Compound; Space group; Case; experiment; Theory; Result
KNa(NO2)2; C2/m; compare: mixture; -; RPBE against the same mixture; RPBE reaction energy for formation from the competing phases 2 meV/atom
Na2Zn3As2Te; P6_3mc, no. 186; -; -; HSE; calculated electronic band gap 1.33 eV
NaTl4; P-3m1, no. 164; -; -; r²SCAN; volume 29.4 Å³ per atom
ScTeCl; P4_2/mmc, no. 131; -; -; r2SCAN+rVV10; heat of formation -1.87 eV per atom
RbCdF3; Cmmm; -; RbCdF3 (perovskite (cubic), Pm-3m): density 4.971 g/cm³ (298 K, X-ray); r²SCAN; "D_calc 4.89 g/cm^3; E_coh 3.57 eV per atom"
Ba2Ti3O8; P4bm, no. 100; -; -; r²SCAN; net magnetic moment μ 0.00 Bohr magnetons per atom
CsCaCoH6; F-43m; -; -; r²SCAN; "ε_inf 3.59; lowest Γ-point optical vibrational wavenumber 37 1/cm; maximum zone-center phonon frequency with LO-TO splitting 1773 1/cm; average polar-mode frequency ⟨ω⟩ 37 1/cm"
YCdSi; P-6m2, no. 187; -; -; r²SCAN; heat of formation -0.46 eV per atom